At the r2SCAN+rVV10//rev-vdW-DF2 level, the reaction 2 Al(CH3)3(g) + MoO2F2(g) → Mo(s) + 2 AlF(g) + 2 CO(g) + 3 H2(g) + 4 CH3(g) (remark: this method missed its lab check, putting depositions too far uphill) shows an electronic reaction energy of 12.31 eV, a reaction free energy with each gas at 1 bar (200 °C) of 6.39 eV, a reaction free energy with each gas at 1 bar (300 °C) of 5.36 eV and a reaction free energy with each gas at 1 bar (400 °C) of 4.33 eV.
According to r²SCAN, an In atom (bonded to 5 O at 2.07 to 2.30 Å) in amorphous indium gallium oxide with an atomic In:Ga ratio of 1:1 (defect-free quenched configuration #1) (remark: such values missed their lab check, which had only other elements; a learned potential made the glass) has a quadrupole coupling C_Q of ¹¹⁵In of -205 MHz and a field-gradient asymmetry η of 0.89.
According to DD-PBE0, H interstitial in amorphous In-Ga-Zn-O (In:Ga:Zn = 3:2:1) (174-atom supercell, sample 7, EF at the CBM, referenced to ½H2) (remark: a learned potential made the glass; the activation energy is too high, to judge by measurements) has a lowest formation energy plus long-range migration barrier (charge +1) of 0.53 eV.
At the harmonic transition-state theory on rev-vdW-DF2 level, the reaction O2* → 2 O* on Ni/Si-terminated NiSi(111) (remark: this method missed its lab check on barriers; it probably has a faster way to split) shows a log10 of the forward rate constant in s⁻¹ (200 °C) of 12.9, a log10 of the forward rate constant in s⁻¹ (300 °C) of 12.9, a log10 of the forward rate constant in s⁻¹ (400 °C) of 12.9, a log10 of the backward rate constant in s⁻¹ (300 °C, per site at unit coverages) of -23.8 and a log10 of the reaction probability per collision from the gas (300 °C) of 0.0.
According to CCSD(T)//ωB97X-D3(BJ), the dissociation of SF4Cl into SF4 and Cl in the gas phase (remark: not checked against measurements) has a bond dissociation energy at 0 K of 0.11 eV.
At the GGA-PBEsol level, the band of the Si-O stretch of OH bonded to Si (mixed with the motion of the slab's own bonds; the lower in wavenumber of 2 such; one mode per cell) at the reacting site before the step O-H* + Si(nPr)Cl3 → O-Si(nPr)Cl2* + HCl on amorphous SiO2 with a surface OH density of 4.1 nm⁻² (cell covering 1.5 square nanometres) (remark: one small patch, and a learned potential made the glass) shows a mean length of the stretching bonds of 1.646 Å.
At the rev-vdW-DF2 level, the elementary step Mo(NH)(CO)* → Mo(CO)* + NH* on the Mo/N termination of β-Mo2N(001) (remark: this method puts whole depositions too far uphill) shows a reaction energy (each species adsorbed separately) of 0.44 eV.
At the r2SCAN+rVV10 level, cation-codoped polar orthorhombic Hf0.5Zr0.5O2 containing Ga (12.5% of cation sites) and Nb (12.5% of cation sites) (unstressed, disorder represented by a single Hf12Zr12Ga4Nb4O64 quasirandom cell) shows a mean Bader charge of Ga of 2.02 e, a mean Bader charge of Hf of 2.73 e, a mean Bader charge of Zr of 2.69 e, a mean Bader charge of Nb of 2.88 e and a mean Bader charge of O of -1.32 e.
At the optB88-vdW//rev-vdW-DF2 level, Ni(111) with adsorbed Ni(CH2CHCH2) (remark: the same calculation in rev-vdW-DF2 missed its lab check) shows a formation energy (against Ni(s), CH4(g) and H2(g)) of 2.98 eV.
According to LAK + Boltzmann transport with a constant mean free path, ScNi2Ga in Fm-3m (r2SCAN structure) (remark: the same calculation in r2SCAN missed its lab check) has an apparent carrier density from the size of the mean Hall coefficient at 295 K of 5.12 ×10²² cm⁻³ and a Hall mobility at 295 K per nm of mean free path of 1.39 cm²/(V s).
At the TASK level, an O vacancy near the interface of amorphous Al2O3 on amorphous InGa3Zn2O8 (0.4 Å into the amorphous Al2O3 from interface 2) (remark: one site in one model; one charge is only metastable; a nearby site is lower; a lower state of another sort isn't counted; includes a wider rearrangement of the stack; a lower structure may be missing; the same calculation in HSE06 missed its lab check) shows a transition level above valence band of amorphous InGa3Zn2O8 (+2/0) of 2.90 eV.
At the r2SCAN-D4//ωB97X-D3(BJ) level, SiHBrI⁺ formation from gas-phase SiHFBrI (e⁻ + SiHFBrI → SiHBrI⁺ + F + 2e⁻) (remark: not checked against measurements) shows a thermochemical threshold energy at 0 K of 13.84 eV.
According to transition-state theory on optB88-vdW//r2SCAN+rVV10, HfCl4 adsorbed on a full inhibitor layer of 2,2,6,6-tetramethyl-3,5-heptanedione (enol) (bound by Hthd → C11H19O2* + ½ H2; 1.9 per nm²) on Ru(0001) (clean surface) (supercell area 1.57 nm², p_gas = 10 Pa) (remark: not checked against measurements; with estimated vibrations) has a log10 of the equilibrium fractional coverage by the intact molecule, ignoring reactions (250 °C) of -7.4.
According to scalar-relativistic MP2, an isolated pair of neutral La atoms (lowest electronic state found, spin-unrestricted) (remark: unlike r2SCAN's) has a net number of unpaired spins (1.1 Å apart) of 0.00, a net number of unpaired spins (2 Å apart) of 0.00 and a net number of unpaired spins (2.6 Å apart) of 0.00.
At the LDA level, wurtzite GaN with Zn on 8.33% of the cation sites and Zr on 8.33% of the cation sites (stress-free, one quasi-random Ga40Zn4Zr4N48 cell, single domain) (remark: not checked against measurements) shows an elastic constant C11 of 329 GPa, an elastic constant C12 of 141 GPa, an elastic constant C13 of 112 GPa, an elastic constant C33 of 338 GPa and an elastic constant C44 of 83 GPa.
At the transition-state theory on optB88-vdW//r2SCAN+rVV10 level, WF6 adsorbed on a full inhibitor layer of bis(dimethylamino)dimethylsilane (bound by SiMe2(NMe2)2 + H* → SiC4H12N* + C2H7N; 1.8 per nm²) on amorphous Al2O3 with 7.2 OH per nm² (1.11 nm² cell, gas at 10 Pa) (remark: not checked against measurements; one patch of a glass that a learned potential made; the slab has a lower form; with estimated vibrations) shows a log10 of the equilibrium fractional coverage by the intact molecule, ignoring reactions (400 °C) of -8.9.
According to RPBE//rev-vdW-DF2, Co(0001) with adsorbed HN(CH3)2 (remark: the same calculation in rev-vdW-DF2 missed its lab check) has an adsorption energy (negative if bound) of -0.21 eV and a formation energy (against CH4(g), NH3(g) and H2(g)) of 1.98 eV.
According to a collision-limit estimate on r2SCAN-D4//PBE0-D3(BJ), the gas-phase reaction GaMe2 → GaMe + Me (remark: not checked against measurements) has a log10 of an upper bound on the high-pressure rate constant in s⁻¹ (200 °C) of 1.1, a log10 of an upper bound on the high-pressure rate constant in s⁻¹ (300 °C) of 3.8 and a log10 of an upper bound on the high-pressure rate constant in s⁻¹ (400 °C) of 5.8.
According to B2GP-PLYP-D3(BJ)//ωB97X-D3(BJ), the FeBr(CO)3⁺ + CO + 2e⁻ channel in electron ionization of gas-phase FeBr(CO)4 (remark: not checked against measurements) has a thermochemical threshold energy at 0 K of 9.69 eV.
According to r²SCAN, an In atom (with a share of the trapped electrons; neighbours O at 2.05, 2.12, 2.14 and 2.41 Å; nearest metal Zn at 2.90 Å; 1.98 Å from the defect) at an O vacancy (charge 0; the missing O was bonded to 1 In and 3 Zn; nearest metals Zn at 1.7 Å, Zn at 1.8 Å, In at 2.0 Å, Zn at 2.4 Å and In at 3.3 Å) in amorphous indium zinc oxide with an atomic In:Zn ratio of 1:3 (remark: a learned potential made the glass) has a gain of s electrons in the atom's sphere (relative to the same atom without the defect) of 0.05.
At the r2SCAN+rVV10 level, substitutional Y on the Ga site at the 180° domain wall lying in the (10-10) plane of wurtzite GaN (zigzag-type IDB*, defect charge state 0, defect coverage of one per 99 Å² of wall, planar wall displacement) (remark: not checked against measurements) shows a barrier for the wall to step through the defect (easier direction) of 3.353 eV, a barrier for the wall to step through the defect (harder direction) of 3.587 eV, a highest overall climb for the wall to pass the defect (easier direction) of 3.594 eV, a highest overall climb for the wall to pass the defect (harder direction) of 3.615 eV and a barrier for the same area of wall without the defect of 3.439 eV.
According to r2SCAN+rVV10, the reaction O-H* + HfI4 → O-HfI3* + HI at a full inhibitor layer of butanethiol (bound by BuSH + OH* → C4H9S* + H2O; 3.3 per nm²), less one molecule per cell, on amorphous HfO2 with 6.7 OH per nm² (1.19 nm² cell) (remark: not checked against measurements; one patch of a glass that a learned potential made) has a reaction energy (from the separated reactants to the adsorbed products) of -0.96 eV.
At the r²SCAN level, the La-H pair (La_{Hf}–H_{i}) in ZrHfO4 in Pc, #7 (polar orthorhombic phase, Hf and Zr in alternate (001) planes, charge 0, C1 symmetry, atom: the defect's H, with 1 O, 1 Zr, 1 Hf and 1 La as neighbours) shows a distance H···O (to the nearest acceptor that the O-H faces) of 1.93 Å, a distance O···O (to the nearest acceptor that the O-H faces) of 2.65 Å and an angle O-H···O (to the nearest acceptor that the O-H faces) of 129 degrees.
At the rev-vdW-DF2//r2SCAN+rVV10 level, the reaction N-H* + Hf(MeCp)2Me2 → N-Hf(MeCp)Me2* + MeCpH (Hf(MeCp)2Me2 = dimethylbis(methylcyclopentadienyl)hafnium) on NH2/NH-terminated amorphous Si3N4 (4.3 NH2/nm², 4.3 NH/nm²) (cell footprint 2.33 nm²) (remark: not checked against measurements; its edge-sharing tetrahedra may be unusually reactive; one patch of a glass that a learned potential made; the slab has a lower form) shows a reaction energy (from the separated reactants to the adsorbed products) of -0.13 eV, a reaction energy (from the separated reactants to the separated products) of 0.35 eV and a desorption energy of the gaseous product of 0.48 eV.